DFT results

B3-type Al0.75Sc0.25N:Ge with cation-site occupancies of 12.5% Ge and 4.17% compensating vacancies (zero external stress, random alloy modelled by one Al28Sc12Ge6N48 SQS) was studied in r²SCAN+rVV10, where its average Bader charge of Al equals 2.49 e, its average Bader charge of Sc equals 1.87 e, its average Bader charge of Ge equals 2.04 e and its average Bader charge of N equals -2.17 e.
zinc blende AlN with Zn on 16.7% of the cation sites and Hf on 16.7% of the cation sites (stress-free, one quasi-random Al32Zn8Hf8N48 cell) was studied in r²SCAN+rVV10, where its average Bader charge of Al equals 2.49 e, its average Bader charge of Hf equals 2.30 e, its average Bader charge of Zn equals 1.06 e and its average Bader charge of N equals -2.22 e.
Within r²SCAN+rVV10, wurtzite AlN with Be on 6.25% of the cation sites and compensating vacancies on 2.08% of the N sites (zero external stress, random alloy modelled by one Al45Be3N47 SQS) is found to have an average Bader charge of Al of 2.50 e, an average Bader charge of Be of 1.73 e and an average Bader charge of N of -2.50 e.
Within r²SCAN+rVV10, gadolinium-doped wurtzite Al0.67Sc0.33N (12.5% of cation sites) (zero external stress, random alloy modelled by one Al26Sc16Gd6N48 SQS) is found to have an average Bader charge of Al of 2.48 e, an average Bader charge of Sc of 1.88 e, an average Bader charge of Gd of 1.86 e and an average Bader charge of N of -2.21 e.
Within r²SCAN+rVV10, Mg and Ta co-doped wurtzite AlN (16.7% and 8.33% of cation sites, respectively) ((0001) layer biaxially strained by +1%, one Al36Mg8Ta4N48 quasirandom cell, no configurational averaging) is found to have an average Bader charge of Al of 2.50 e, an average Bader charge of Mg of 1.70 e, an average Bader charge of Ta of 2.51 e and an average Bader charge of N of -2.36 e.
Within r²SCAN+rVV10, polar orthorhombic (Pca21) ZrO2 with Al on 6.25% of the cation sites and compensating vacancies on 1.56% of the O sites, with the dopants filling adjacent cation planes in turn, normal to the polar phase's b axis (supercell of Zr30Al2O63, σij = 0 for all components) is found to have an average Bader charge of Al of 2.59 e, an average Bader charge of Zr of 2.69 e and an average Bader charge of O of -1.36 e.
wurtzite AlN with La on 16.7% of the cation sites (stress-free, one quasi-random Al40La8N48 cell) was studied in r²SCAN+rVV10, where its average Bader charge of Al equals 2.48 e, its average Bader charge of La equals 1.81 e and its average Bader charge of N equals -2.37 e.
Yb-doped rocksalt AlN with 8.33% of the cation sites substituted (zero external stress, random alloy modelled by one Al44Yb4N48 SQS) was studied in r²SCAN+rVV10, where its average Bader charge of Al equals 2.54 e, its average Bader charge of Yb equals 1.92 e and its average Bader charge of N equals -2.48 e.